Computed values

Compound  Symmetry  System  Theory  Surface energy per unit area [J/m^2]
tetragonal Nb₄VGe₃  I4/mcm  (1 0 0) facet, 10.0 Å slab  r2SCAN  2.53
trigonal WCuAl  P3₁12  (0001) facet, 8.5 Å slab  PBEsol  1.84